DFT results

Q: What does r2SCAN+D3(BJ) give for the point defect V_Pd^{0} (11-fold site) in Pd7AlGe2 (I4/mmm) (30-atom host supercell)?
A: The density of states within about 0.4 eV of the Fermi level is 0.301 states/eV per atom.

Q: What does r2SCAN+SOC give for La6Sc3Pd2Ir10Sb9 (C2) (pair arrangement: intermediate)?
A: The density of states within about 0.4 eV of the Fermi level is 0.613 states/eV per atom.

Task: estimate the HSE12s result for La2CuIn7 (P4mm).
Answer: density of states within about 0.4 eV of the Fermi level 0.318 states/eV per atom

Q: What does DFT-PBEsol give for Ni8Si (I4/mmm)?
A: The density of states within about 0.4 eV of the Fermi level is 1.359 states/eV per atom, the spin polarisation near the Fermi level is -27.25 % and the largest spin moment on one atom is 0.312 μB.

Q: What does DFT-HSE06 give for a neutral Sc vacancy in Sc3GaO (P63/mmc) (30-atom cell)?
A: The density of states within about 0.4 eV of the Fermi level is 0.583 states/eV per atom.

Q: What does DFT-r2SCAN give for YScIr6B (F-43m)?
A: The density of states within about 0.4 eV of the Fermi level is 0.456 states/eV per atom, the shear modulus (Hill average) is 133.0 GPa, the Young's modulus (Hill average) is 339.5 GPa, the energy of mixing from Sc2Ir6B and Y2Ir6B in the Fm-3m structure is 12.40 meV/atom, the Poisson's ratio (Hill average) is 0.276 and the longitudinal speed of sound in a polycrystal is 5.158 km/s.

Q: What does rVV10 give for VCl3 (P-31m)?
A: The density of states within about 0.4 eV of the Fermi level is 0.755 states/eV per atom, the spin polarisation near the Fermi level is 100 % and the largest spin moment on one atom is 1.791 μB.

Task: estimate the DFT-r2SCAN result for Nb6WAl (Pm-3).
Answer: density of states within about 0.4 eV of the Fermi level 0.794 states/eV per atom

Q: What does DFT-r2SCAN give for Ti2CoGa3 (P6_3/mmc)?
A: The density of states within about 0.4 eV of the Fermi level is 0.514 states/eV per atom, the spin polarisation near the Fermi level is 4.18 % and the largest spin moment on one atom is 0.992 μB.

Q: What does r2SCAN+rVV10 give for Sr2AgZn4Ga3 (P-4m2)?
A: The density of states within about 0.4 eV of the Fermi level is 0.387 states/eV per atom.

Q: What does DFT-r2SCAN give for the point defect Vac_V^{0} in NbVW (Imma) (36-atom host supercell)?
A: The density of states within about 0.4 eV of the Fermi level is 0.640 states/eV per atom.

Task: estimate the DFT-HSE06 result for Au (C2/m) (remark: doubtful).
Answer: density of states within about 0.4 eV of the Fermi level 0.202 states/eV per atom

Q: What does PBEsol+SOC give for Hg2PoTe (P4/mmm)?
A: The density of states within about 0.4 eV of the Fermi level is 0.520 states/eV per atom.

Q: What does DFT-HSE06 give for the point defect Sb_Sn (9-fold site) in LaRh6Sn4 (P-6m2) (substitution level 1/12)?
A: The density of states within about 0.4 eV of the Fermi level is 0.307 states/eV per atom.

Q: What does DFT-HSE06 give for ordered Sn0.125Ge0.5625Si0.3125 (Cm)?
A: The density of states within about 0.4 eV of the Fermi level is 0.028 states/eV per atom.

Task: estimate the DFT (LDA) result for a neutral Cd vacancy (site 3 of 3) in CuCd6InO8 (P-42m) (32-atom cell).
Answer: density of states within about 0.4 eV of the Fermi level 0.276 states/eV per atom, spin polarisation near the Fermi level -51.88 %, net spin moment of the cell 2.156 μB and largest spin moment on one atom 0.553 μB